DFT results

We ran HSE06 on Gd3Al5O12 (space group P-3m1) and found that its formation energy is -3.1 eV/atom.